Simulation summary

Task: estimate the rev-vdW-DF2//r2SCAN+rVV10 result for (tert-butyl)(dimethylamino)dimethylsilane adsorbed on clean Cu(111) (0.88 nm² supercell) (remark: this method missed its lab check on desorption).
Answer: adsorption energy of the intact molecule, negative when bound -0.68 eV

Task: estimate the rev-vdW-DF2//r2SCAN+rVV10 result for Mo(CO)6 adsorbed on a full inhibitor layer of 1,3-dimethylimidazol-2-ylidene (bound by IMe → IMe*; 0.9 per nm²) on a-Al2O3 slab with 7.2 surface OH per nm² (1.11 nm² supercell) (remark: not checked against measurements; one patch of a glass that a learned potential made; the slab has a lower form).
Answer: adsorption energy of the intact molecule, negative when bound -0.68 eV